Calculated properties

r2SCAN + Boltzmann transport run on Pd2In (space group Pnma) (remark: this method missed its lab check) finished: phonon-limited resistivity at 373 K (along a) = 29.4 μΩ cm, phonon-limited resistivity at 373 K (along b) = 12.6 μΩ cm, phonon-limited resistivity at 373 K (along c) = 9.25 μΩ cm, phonon-limited resistivity at 373 K (averaged over directions) = 13.5 μΩ cm